crystal	space group	method	Poisson's ratio (Voigt–Reuss–Hill average)	longitudinal acoustic velocity (polycrystalline average) [km/s]	polycrystalline shear wave velocity [km/s]	Debye temperature from elastic wave velocities [K]
TaNbCN	Imm2	GGA-PBEsol	0.229	7.295	4.326	642.8
Mg7In	Fm-3m	GGA-PBEsol	0.262	5.127	2.914	341.6
Sr2WAlO6	Fm-3m	PET-MAD-S 1.6 (machine-learned potential)	0.264	6.801	3.850	563.6
WRh7	Fm-3m	GGA-PBEsol	0.258	6.302	3.601	497.9
ScLaSi2	Amm2	GGA-PBEsol	0.268	5.559	3.129	372.0
WMoCoAl	F-43m	HSE06	0.282	6.101	3.359	464.5
Na3AgI3Br	Pm-3m	vdW-DF-cx	0.293	2.968	1.607	170.9
ScZrRuCo	F-43m	HSE06	0.263	6.136	3.480	456.2
ScAgZnAl	F-43m	HSE06	0.321	4.906	2.519	325.3
aluminum niobate	F-43m	GGA-PBEsol	0.399	7.519	3.077	361.4
NbVN2	Imm2	GGA-PBEsol	0.221	9.368	5.605	869.5
Pd6InSn	Fm-3m	GGA-PBEsol	0.363	4.626	2.146	287.7